According to MACE-MPA-0+D3(BJ) (machine-learned potential), V_Cl (q = 0) in CsLiTeCl₆ [No. 149] (27-atom cell, from the pure elements) has an E_f of 2.02 eV.

According to hybrid DFT (HSE06), V_Cd (q = 0) (next to 4 S) in Cd₆S₅Se [No. 21] (24-atom cell, from the pure elements) (remark: doubtful: it includes the strain energy of another functional's geometry) has an E_f of 4.94 eV.

At the DFT (PBEsol) level, V_Hf (q = 0) (site 4 of 4) in Hf₄Ti₂CN₅ [No. 156] (48-atom cell, from the pure elements) shows an E_f of 5.67 eV.

According to r²SCAN+rVV10, Hᵢ (q = 0) in Co₃Se₄O₁₀Cl₂ [No. 12] (38-atom cell, from the pure elements) (remark: doubtful: it includes the strain energy of another functional's geometry) has an E_f of 0.10 eV.

At the SevenNet-0 (machine-learned potential) level, V_Ga (q = 0) in ZrCuGa [No. 44] (24-atom cell, from the pure elements) shows an E_f of 2.20 eV.

At the DFT (r2SCAN) level, V_Pt (q = 0) (next to 1 Nb and 11 Pt) in NbPt₇ [No. 12] (32-atom cell, Pt-rich) shows an E_f of 1.61 eV.

At the hybrid DFT (HSE06) level, V_Al (q = 0) (4-fold site) in Sr₂Zn₄InAl₃ [No. 115] (30-atom cell, from the pure elements) (remark: doubtful: it includes the strain energy of another functional's geometry) shows an E_f of 1.31 eV.

According to DFT (r2SCAN), Bᵢ (q = 0) in La₃Rh₉B₂Ge [No. 164] (30-atom cell, from the pure elements) has an E_f of 0.37 eV.

At the PET-OMat-S (machine-learned potential) level, Zn_Cd (q = 0) (site 2 of 2) in ordered Cd₀.₅Zn₀.₅O [No. 160] (32-atom cell, from the pure elements) shows an E_f of -0.91 eV.

According to DFT (r2SCAN), a neutral Mn-on-Ta antisite in Mg4Ta3MnN8 [R-3m] (32-atom cell, from the pure elements) has an E_f of 1.83 eV.

According to MACE-MPA-0 (machine-learned potential), Si_Ge (q = 0) in ordered Sn₀.₁₂₅Ge₀.₂₅Si₀.₆₂₅ [No. 121] (32-atom cell, from the pure elements) has an E_f of -0.02 eV.

According to PET-MAD-S 1.6+D3(BJ) (machine-learned potential), V_Ga (q = 0) (site 2 of 2) in ordered In₀.₄Ga₀.₆Sb [No. 119] (30-atom cell, from the pure elements) has an E_f of 2.62 eV.

At the DFT-LDA level, S_Se (q = 0) in CaAl₂S₂Se₂ [No. 66] (56-atom cell, from the pure elements) (remark: doubtful: it includes the strain energy of another functional's geometry) shows an E_f of -0.46 eV.

According to DFT-LDA, Ge_Si (q = 0) (site 3 of 8) in GeSi₈C [No. 8] (60-atom cell, from the pure elements) (remark: doubtful: it includes the strain energy of another functional's geometry) has an E_f of 0.04 eV.

According to DFT (r2SCAN), Oᵢ (q = 0) in CoPdSb₂ [No. 164] (36-atom cell, from the pure elements) has an E_f of 0.47 eV.

At the hybrid DFT (HSE06) level, a neutral P vacancy (site 3 of 4) in In5NP4 [Cm] (30-atom cell, from the pure elements) (remark: doubtful: it includes the strain energy of another functional's geometry) shows an E_f of 2.42 eV.

According to r²SCAN+SOC, V_Al (q = 0) (site 4 of 4) in NbMoPt₂Al₄ [No. 25] (32-atom cell, from the pure elements) (remark: doubtful: it includes the strain energy of another functional's geometry) has an E_f of 1.85 eV.

According to PET-OMAD-S (machine-learned potential), a neutral N vacancy (site 1 of 3) in Hf6CN5 [R-3] (48-atom cell, from the pure elements) has an E_f of 3.41 eV.

At the PET-OMat-S (machine-learned potential) level, Niᵢ (q = 0) in HfNiGe [No. 216] (24-atom cell, from the pure elements) shows an E_f of 0.71 eV.

According to DFT (r2SCAN), V_S (q = 0) in Pd₃NiS₄ [No. 84] (32-atom cell, from the pure elements) has an E_f of 3.20 eV.

According to DFT (r2SCAN), V_Se (q = 0) (site 2 of 2) in Pb₅S₂Se₂Te [No. 8] (30-atom cell, from the pure elements) has an E_f of 2.48 eV.

According to r²SCAN+D3(BJ), V_K (q = 0) in K₂BaCuN₆O₁₂ [No. 69] (44-atom cell, from the pure elements) (remark: doubtful: it includes the strain energy of another functional's geometry) has an E_f of 3.75 eV.

According to DFT (PBEsol), Al_As (q = 0) (site 7 of 7) in In₃Al₅PAs₇ [No. 6] (32-atom cell, from the pure elements) (remark: doubtful) has an E_f of 3.06 eV.

According to PET-MAD-S 1.6 (machine-learned potential), a neutral Zn-on-Sn antisite in Mg3Zn2Sn [P4/mmm] (54-atom cell, from the pure elements) has an E_f of 0.15 eV.